When orthorhombic Al3In2P2As3(100) (No. 44) (slab thickness = 6.1 Å) is calculated with HSE06, the calculated band-gap energy is 0.85 eV.
When monoclinic GaIn3Se2S2 (No. 8) is calculated with HSE06+D3 (remark: doubtful: it relaxed to a cell whose proportions differ from the given one's by over 8%), the calculated band-gap energy is 2.15 eV.
We ran HSE06 on monoclinic Nb2Te3(010) (No. 11) (slab thickness = 5.4 Å) and found that its calculated band-gap energy is 0.67 eV.
When RbInSe2 (C2/m) is calculated with GW (G0W0 from r²SCAN), the calculated band-gap energy is 2.11 eV.